DFT results

MACE-MPA-0 (machine-learned potential) run on cubic Y₂O₃ finished: E_f = -3.71 eV/atom; vs expt.: formation enthalpy -440 kcal/mol, or -3.82 eV/atom (298 K)
HSE06 run on WC-type NbN (P-6m2), +3% shear strain between [0001] and [11-20] finished: computed band gap = 0.00 eV; vs expt.: unstrained NbN (δ, cubic, Fm-3m): band gap 0 eV (a metal, no gap)
PBEsol run on rhombohedral DyAgCu₃Au (R3m, no. 160) finished: a = 5.070 angstrom, c lattice constant = 12.68 angstrom, density = 11.62 g cm⁻³, ⟨dNN⟩ = 2.672 angstrom
mBJ run on rhombohedral Mg₂LaBiO₆ (R3, no. 146) finished: CBM effective mass = 0.88 m₀
PBEsol run on trigonal Fe₂Pb (P3̄m1, no. 164) finished: near-Fermi-level density of states (DOS, window half-width ≈ 0.2 eV) = 0.957 states/eV per atom, degree of spin polarisation around EF = -57.47 %, largest single-site spin moment (m_max) = 2.728 μB
r²SCAN run on orthorhombic Au₂GaPb₂ (Cmc2₁, no. 36), ε_[100] = -0.75%, uniaxial finished: mean atomic volume = 25.8 A^3/atom
LDA run on monoclinic HfZr₂NbTe₈ (C2/m, no. 12) finished: near-Fermi-level density of states (DOS, window half-width ≈ 0.4 eV) = 0.478 states/eV per atom
vdW-DF-cx run on tetragonal Y₂P (P4/nmm, no. 129) finished: near-Fermi-level density of states (DOS, window half-width ≈ 0.2 eV) = 0.717 states/eV per atom